{"formula": "Fe3 S2 Sn1", "sg": "P63/mmc", "xc": "rVV10", "density of states within about 0.4 eV of the Fermi level [states/eV per atom]": 0.843, "spin polarisation near the Fermi level [%]": -48.77, "largest spin moment on one atom [μB]": 2.811, "magnetocrystalline anisotropy (positive for an easy axis) [meV/atom]": -0.082, "magnetocrystalline anisotropy per volume (positive for an easy axis) [MJ/m³]": -0.735, "orbital moment of the most magnetic element [μB]": 0.069}
{"formula": "Nb1 Pt4 Se8 Te2", "sg": "P3m1", "case": "under biaxial strain of +1.6% in the (0001) plane", "xc": "rVV10", "density of states within about 0.4 eV of the Fermi level [states/eV per atom]": 0.411, "energy relative to the unstrained cell [meV/atom]": 4.897, "mean in-plane stress, positive in tension [GPa]": 2.035}
{"formula": "Au12 Cu1 Zn3", "sg": "Im-3m", "xc": "OFR2", "remark": "doubtful: the k-mesh, or the interpolation on it, may be too coarse", "density of states within about 0.4 eV of the Fermi level [states/eV per atom]": 0.328}
{"formula": "Nb3 Se4", "sg": "P63/m", "xc": "optB88-vdW", "density of states within about 0.4 eV of the Fermi level [states/eV per atom]": 0.470}
{"formula": "Ni1 Ru1 Si3 Ti1", "sg": "Pm", "xc": "r2SCAN", "density of states within about 0.4 eV of the Fermi level [states/eV per atom]": 0.418}
{"formula": "Ag2 Au9 Cu1", "sg": "C2/m", "xc": "optB86b-vdW", "density of states within about 0.4 eV of the Fermi level [states/eV per atom]": 0.270}
{"formula": "Cr9 W4", "sg": "R-3m", "case": "under biaxial strain of -1.6% in the (0001) plane", "xc": "HSE06", "density of states within about 0.4 eV of the Fermi level [states/eV per atom]": 0.664, "energy relative to the unstrained cell [meV/atom]": 11.98, "mean in-plane stress, positive in tension [GPa]": -10.15}
{"formula": "Au1 Cu1 In2 Pd6", "sg": "P-1", "case": "under biaxial strain of +0.8% in the (001) plane", "xc": "HSEsol+SOC", "density of states within about 0.4 eV of the Fermi level [states/eV per atom]": 0.286}